Formula & Symmetry & System & Functional & Remark & Result \\
\hline
rutile TiO2 & P42/mnm & interstitial H next to interstitial H, charge +2, atom: O with 1 H at 0.98 Å and 3 Ti at 2.09 to 2.18 Å, 1.0 Å from the defect & r²SCAN ΔSCF & such values missed their lab check & EB(O 1s) − EB(O 1s, perfect crystal) 1.74 eV; O 1s BE shift due to initial-state effects, relative to the perfect lattice 0.82 eV; screening contribution to the O 1s binding-energy shift with respect to the pristine crystal 0.92 eV \\
Si₀.₅Ge₀.₅(100)(2×1) surface with one hydrogen atom bonded to each end of every dimer & - & O atom (in CH3O2; bonded to C, and to Si of the surface) of reacted HCOOH (turned into CH3O2 (with H from the slab, on Si)), coverage 0.82 per nm² & r²SCAN ΔSCF on r²SCAN+rVV10 geometries & not checked against measurements; one random arrangement of the alloy; other products may be lower & O 1s core-level shift with respect to C-bound O in gaseous HCOOH -2.55 eV; O 1s binding-energy shift excluding final-state relaxation, relative to O bound to C in gaseous HCOOH 0.21 eV; O 1s final-state shift (screening part only) vs. C-bonded O in HCOOH(g) -2.76 eV \\
SiO₂-capped Si₀.₅Ge₀.₅(001) pseudomorphically strained to silicon & - & O atom (bonded to 2 Si at 1.61 to 1.67 Å with an angle of 134°; 3.0 Å from the defect's centre; 1.4 Å into the amorphous SiO2 from the interface) at a Si dangling bond (backed by two Si and one Ge, a centre of the Pb family) with B in place of the Si (charge -1; spin moment 1 μB; 1.1 Å into the Si0.5Ge0.5 from the interface) in a stack & PBEsol ΔSCF on HSE06 geometries & atoms' shifts narrowly missed their lab check; one small model of the interface; the alloy is an ordered stand-in; the mean of any spin-split line & defect-induced shift in the O 1s binding energy of the same atom -0.47 eV \\
monoclinic HfO2(001) between TaN(001) electrodes & - & O atom (bonded to 2 Hf at 1.93 to 2.15 Å and 1 Ta at 2.11 Å; 2.0 Å into the monoclinic HfO2(001) from the electrode's outer plane) in a stack & r²SCAN ΔSCF & atoms' shifts narrowly missed their lab check; one small model of the interface; the stack has a lower, rebuilt form; the shift's zero is unsure by a few tenths of an eV & ΔBE(O 1s) vs. the mean in monoclinic HfO₂(001) at 3–5.5 Å from the metal -0.31 eV \\
IGZO & P2/m & Al–Li defect pair (Al_Ga–Li_Zn), Ga and Zn ordered in rows, charge -1, atom: O with 1 Ga at 1.85 Å, 1 Zn at 1.95 Å, 1 Al at 1.98 Å and 1 Li at 1.99 Å, 2.0 Å from the defect & PBEsol ΔSCF on r²SCAN geometries & such values missed their lab check & O 1s binding energy shift with respect to the corresponding site in the pristine bulk -0.62 eV; O 1s XPS chemical shift vs. the mean of all oxygen sites in the defect-free crystal -0.52 eV \\
Si₃N₄(101̄0) (β phase, NH₂: 4.5 nm⁻², NH: 4.5 nm⁻²) & - & O atom (bonded to N and Si of the surface; accepting 2 H bonds from N) of reacted atomic O (turned into H2NO (with NH2 from the slab, on Si)), coverage 0.76 per nm² & HSE06 ΔSCF on r²SCAN+rVV10 geometries & not checked against measurements; other products may be lower & ΔBE(O 1s) vs. gas-phase H₂O (reference O bonded to 2 H) -3.03 eV \\
bare Ir(111) & - & O atom (in MoO2; bonded to Mo, and to Ir of the surface) of the adsorbed product of the step MoO2Cl* → MoO2* + Cl* (earlier: MoO2Cl2 dissociates at its bond to Cl), coverage 0.98 per nm² & r²SCAN ΔSCF on r²SCAN+rVV10 geometries & not checked against measurements; the product may have lower forms & O 1s binding energy shift relative to O bonded to Mo in gas-phase MoO₂Cl₂ (work function of the adsorbate-free surface added) -3.35 eV; initial-state term of ΔEB(O 1s) relative to O attached to Mo in MoO₂Cl₂ gas, after adding the work function Φ of the adsorbate-free surface -0.31 eV; core-hole screening part of the O 1s CLS relative to O bonded to Mo in an isolated MoO₂Cl₂ molecule, with the pre-adsorption surface work function added to the binding energy -3.04 eV \\
HfO2 on In-terminated InAs(001) & - & O atom (bonded to 3 Hf at 2.00 to 2.10 Å; 5.9 Å into the amorphous HfO2 from the interface) in a stack & PBEsol ΔSCF on HSE06 geometries & atoms' shifts narrowly missed their lab check; one small model of the interface & O 1s chemical shift from the average binding energy in the bulk-like region of the amorphous HfO₂ 0.17 eV; initial-state O 1s CLS (vs. a-HfO₂ interior average) 0.14 eV; final-state part of the O 1s CLS (vs. a-HfO₂ interior mean) 0.03 eV \\
bare CoSi2(111), ending in a Si-Co-Si trilayer & - & O atom (in C2CoNO3; bonded to N) of reacted Co(CO)3(NO) (split into C2CoNO3 (on Co and Si) and CO (on Co)), coverage 0.91 per nm² & r²SCAN ΔSCF on r²SCAN+rVV10 geometries & not checked against measurements; other products may be lower & O 1s binding energy shift relative to O bonded to N in gas-phase Co(CO)₃(NO) (work function of the adsorbate-free surface added) -2.28 eV; initial-state term of ΔEB(O 1s) relative to O attached to N in Co(CO)₃(NO) gas, after adding the work function Φ of the adsorbate-free surface 0.56 eV; core-hole screening part of the O 1s CLS relative to O bonded to N in an isolated Co(CO)₃(NO) molecule, with the pre-adsorption surface work function added to the binding energy -2.84 eV \\
non-crystalline In-Zn oxide of metal composition In:Zn = 1:3 & - & O atom (neighbours Zn at 1.89 Å (which has 4 O), Zn at 1.98 Å (5 O), In at 2.13 Å (6 O), In at 2.22 Å (4 O); 3.19 Å from the defect) at an O vacancy (charge 0; the missing O was bonded to 2 In and 2 Zn; nearest metals Zn at 1.5 Å, In at 1.9 Å, In at 2.4 Å, Zn at 2.6 Å and Zn at 3.0 Å) & HSE06 ΔSCF on r²SCAN geometries & not checked against measurements; a learned potential made the glass; it may ionize in a larger cell; includes a lasting rearrangement of the glass & O 1s XPS binding energy shift vs. the mean over O atoms in the defect-free film -0.38 eV \\
amorphous HfO₂ layer between (001)-oriented TiN electrodes with an additional 5.2 oxygen atoms per square nanometre & - & O atom (bonded to 1 Ti at 1.90 Å and 2 Hf at 1.98 to 2.38 Å; 3.0 Å from the defect's centre; 2.3 Å into the amorphous HfO2 from the electrode's outer plane) at interstitial Cl (2.3 Å into the amorphous HfO2 from the electrode's outer plane) in a stack & r²SCAN ΔSCF & atoms' shifts narrowly missed their lab check; one small model of the interface; the stack has a lower, rebuilt form; includes a wider rearrangement of the stack; the shift's zero is unsure by a few tenths of an eV & O 1s core-level shift (CLS) referenced to the average binding energy 3 to 5.5 Å from the metal in amorphous HfO₂ with the defect absent -0.36 eV \\
amorphous HfO2 on amorphous SiO2 & - & O atom (bonded to 1 H at 0.96 Å, 1 Si at 1.67 Å and 1 Hf at 2.23 Å; bonded to the added H; 1.6 Å into the amorphous SiO2 from the interface) at interstitial H (charge +1; 2.1 Å into the amorphous SiO2 from the interface) in a stack & r²SCAN ΔSCF on HSE06 geometries & atoms' shifts narrowly missed their lab check; one small model of the interface; includes this model's interface dipole; not converged with the cell's size & ΔEB(O 1s) referenced to the average line position inside the a-HfO₂ layer without the defect 3.68 eV \\